Calculated properties

crystal, case, theory, remark, Arrhenius activation energy of the surface reaction starting from the adsorbed state at 250 °C [eV], log10 of the rate constant from the adsorbed state in s⁻¹ at 250 °C, "decadic logarithm of the reverse reaction rate constant, k in s⁻¹, at 250 °C", "Ea for desorption of the gaseous product (Arrhenius, 250 °C) [eV]", log10(k_des/s⁻¹) of the gaseous product at 250 °C, "base-10 logarithm of the reactive sticking coefficient, 250 °C"
amorphous SiO2 with 4.1 OH per nm², "reaction O-H* + ZnEt2 → O-ZnEt* + C2H6 (ZnEt2 = diethylzinc) at a full inhibitor layer of (dimethylamino)trimethylsilane (bound by SiMe3(NMe2) + H* → SiC3H9* + C2H7N; 2.8 per nm²), less one molecule per cell,, 1.45 nm² cell, gas at 10 Pa", transition-state theory on ωB97M-V//r²SCAN+rVV10, not checked against measurements; one patch of a glass that a learned potential made; the slab has a lower form; with estimated vibrations, 1.00, 2.5, -5.8, 0.35, 11.2, -7.5